Simulation summary

crystal & system & theory & electron effective mass [m₀] & lab value \\
\hline
γ-silicon nitride & under 4 GPa pressure & revPBE & 0.38 & Si3N4 (amorphous): electron mass = 0.5 m_e (film, approximate value) \\